First-principles data

[HSE06] In vacancy near the Al2O3/cation-terminated In0.5Ga0.5As(001) interface, 6.4 Å into the In0.5Ga0.5As from interface 2, the lower cation-terminated (001) face of In0.5Ga0.5As against Al2O3, at a site bonded to 4 As (remark: one site in one model; one charge is only metastable; the defect moves or rebonds away from this site; this method missed its lab check): +3/+2 trap level above the In0.5Ga0.5As valence band edge = 0.64 eV, E_C − E_t (+3/+2, In0.5Ga0.5As) = -0.12 eV, (+3/+2) charge transition level above the a-Al2O3 VBM = 2.53 eV, E_c − E(+3/+2), amorphous Al2O3 = 2.91 eV, +2/+1 trap level above the In0.5Ga0.5As valence band edge = -0.29 eV, E_C − E_t (+2/+1, In0.5Ga0.5As) = 0.80 eV